EAM (force field) predicts that AlCuNi (Cm) (uniaxial strain ε = -2.4% along [001]) (remark: doubtful: it relaxed to a cell whose proportions differ from the given one's by over 8%) has a strain energy E_s of 1.294 meV/atom and a longitudinal stress in uniaxial tension (+) or compression (−) of -1.417 GPa. DFT-LDA predicts that a sheet of SnS (+0.8% uniaxial strain along a shortest lattice vector) has a strain energy E_s of 0.218 meV/atom and a σ_2D (uniaxial, tensile positive) of 0.218 N/m. PET-MAD-S 1.6+D3(BJ) (machine-learned potential) predicts that In7GaTeSe7 (P3m1) (+4.5% shear strain between [11-20] and [1-100]) has a strain energy E_s of 4.375 meV/atom and a shear stress of 1.044 GPa. r2SCAN meta-GGA predicts that STeZn2 (R3m) (uniaxial strain ε = +0.75% along [0001]) has a strain energy E_s of 0.338 meV/atom and a longitudinal stress in uniaxial tension (+) or compression (−) of 0.778 GPa. PET-OMat-S (machine-learned potential) gives rutile (O2Ti) (biaxially strained by -1% in the (001) plane) a strain energy E_s of 2.245 meV/atom and an average in-plane normal stress (+ tensile, − compressive) of -3.390 GPa. PET-OMat-S (machine-learned potential) gives ilmenite BiNaO3 (applied [11-20]–[1-100] shear of +1.8%) a strain energy E_s of 0.565 meV/atom and a shear stress of 0.645 GPa. SevenNet-0 (machine-learned potential) predicts that AlInS3 (R3c) (biaxially strained by -1% in the (0001) plane) has a strain energy E_s of 2.031 meV/atom and an average in-plane normal stress (+ tensile, − compressive) of -1.657 GPa. r2SCAN meta-GGA predicts that AuSbSn8 (C222) (biaxially strained by -2.4% in the (001) plane, cell otherwise fixed) has a strain energy E_s of 10.79 meV/atom and an average in-plane normal stress (+ tensile, − compressive) of -2.883 GPa. SevenNet-l3i5 (machine-learned potential) predicts that AsMnRu (P-62m) (biaxially strained by -1.5% in the (0001) plane) has a strain energy E_s of 4.295 meV/atom and an average in-plane normal stress (+ tensile, − compressive) of -3.239 GPa. MACE-MPA-0 (machine-learned potential) predicts that high quartz (O2Si) (biaxially strained by -3% in the (10-10) plane) has a strain energy E_s of 16.98 meV/atom and an average in-plane normal stress (+ tensile, − compressive) of -6.498 GPa. DFT (PBEsol) gives GaIn5N6 (P3m1) (uniaxial strain ε = -2.4% along [0001]) a strain energy E_s of 5.290 meV/atom and a longitudinal stress in uniaxial tension (+) or compression (−) of -4.518 GPa. PET-OMat-S+D3(BJ) (machine-learned potential) predicts that zinc-blende CdTe (F-43m) (+2.4% uniaxial strain along [110], other dimensions held) has a strain energy E_s of 3.554 meV/atom and a longitudinal stress in uniaxial tension (+) or compression (−) of 1.393 GPa. WC predicts that K2S3 (Cmc2_1) (biaxially strained by -1.5% in the (001) plane) has a strain energy E_s of 1.616 meV/atom and an average in-plane normal stress (+ tensile, − compressive) of -0.665 GPa. PET-OMat-S (machine-learned potential) gives HfO4Zr (P2_1/m) (biaxially strained by +2.4% in the (010) plane, cell otherwise fixed) a strain energy E_s of 13.57 meV/atom and an average in-plane normal stress (+ tensile, − compressive) of 7.285 GPa. r²SCAN+D4 gives a sheet of InSe (under an in-plane biaxial strain of +0.5%) a strain energy E_s of 0.341 meV/atom and an average in-plane stress (tensile positive) of 0.371 N/m. PET-OMat-S+D3(BJ) (machine-learned potential) predicts that S2W (P6_3/mmc) (uniaxial strain ε = +1.5% along [1-100]) has a strain energy E_s of 2.620 meV/atom and a longitudinal stress in uniaxial tension (+) or compression (−) of 3.173 GPa. DFT (PBEsol) predicts that MoO6W (P4mm) (uniaxial strain ε = +3% along [100]) has a strain energy E_s of 8.096 meV/atom and a longitudinal stress in uniaxial tension (+) or compression (−) of 6.392 GPa. PET-OMat-S+D3(BJ) (machine-learned potential) gives GaIn3SSe3 (P3m1) (biaxially strained by +2.4% in the (0001) plane) a strain energy E_s of 7.979 meV/atom and an average in-plane normal stress (+ tensile, − compressive) of 1.838 GPa. PET-OMat-S (machine-learned potential) gives CoMo (R-3m) (biaxially strained by +0.75% in the (0001) plane) a strain energy E_s of 1.879 meV/atom and an average in-plane normal stress (+ tensile, − compressive) of 2.969 GPa. MACE-MPA-0+D3(BJ) (machine-learned potential) gives Br2F2Ti (Cmmm) (biaxially strained by +0.8% in the (010) plane) a strain energy E_s of 1.378 meV/atom and an average in-plane normal stress (+ tensile, − compressive) of 1.077 GPa. PET-OMAD-S (machine-learned potential) gives δ′-NbN (P63/mmc) (-3% biaxial strain in the (11-20) plane) a strain energy E_s of 33.16 meV/atom and an average in-plane normal stress (+ tensile, − compressive) of -17.16 GPa. DFT-LDA gives cubic perovskite NaO3Ta (applied [110]–[001] shear of +4.5%) a strain energy E_s of 6.006 meV/atom and a shear stress of 3.539 GPa. PET-OMAD-S (machine-learned potential) gives Ge2N8Si2SnZr (Pm) (biaxially strained by +1.5% in the (010) plane) a strain energy E_s of 5.785 meV/atom and an average in-plane normal stress (+ tensile, − compressive) of 4.671 GPa. r²SCAN+rVV10 gives HfSnS2Se2 (P3m1) (+3% biaxial strain in the (0001) plane) a strain energy E_s of 19.72 meV/atom and an average in-plane normal stress (+ tensile, − compressive) of 4.210 GPa. GFN1-xTB (tight binding) predicts that GeSi3Sn2 (Imm2) (under uniaxial strain of +3% in the [010] direction, other dimensions fixed) has a strain energy E_s of 7.911 meV/atom and a longitudinal stress in uniaxial tension (+) or compression (−) of 3.161 GPa. PET-OMAD-S (machine-learned potential) gives GeMoSi5W2 (Cm) (biaxially strained by +1.5% in the (001) plane) a strain energy E_s of 8.447 meV/atom and an average in-plane normal stress (+ tensile, − compressive) of 6.462 GPa. GFN1-xTB (tight binding) predicts that AlGa5N6 (Cm) (uniaxial strain ε = -3.6% along [010]) has a strain energy E_s of 7.791 meV/atom and a longitudinal stress in uniaxial tension (+) or compression (−) of -5.376 GPa. SevenNet-l3i5 (machine-learned potential) gives O8Si3Sn (Immm) (biaxially strained by -1% in the (001) plane) a strain energy E_s of 4.282 meV/atom and an average in-plane normal stress (+ tensile, − compressive) of -7.682 GPa. DFT (PBE) predicts that HgSe2Zn (R3m) (biaxially strained by +0.8% in the (11-20) plane) has a strain energy E_s of 0.699 meV/atom and an average in-plane normal stress (+ tensile, − compressive) of 0.663 GPa. PET-OMAD-S (machine-learned potential) gives defect chalcopyrite In2Se4Zn (biaxially strained by +1% in the (001) plane) a strain energy E_s of 0.750 meV/atom and an average in-plane normal stress (+ tensile, − compressive) of 0.454 GPa. Stillinger-Weber (force field) gives SSeZn2 (R3m) (under uniaxial strain of +2.25% in the [1-100] direction, other dimensions fixed) a strain energy E_s of 4.079 meV/atom and a longitudinal stress in uniaxial tension (+) or compression (−) of 2.669 GPa. GFN1-xTB (tight binding) gives GeSi4Sn3 (R3m) (biaxially strained by -1.6% in the (0001) plane) a strain energy E_s of 4.104 meV/atom and an average in-plane normal stress (+ tensile, − compressive) of -1.506 GPa.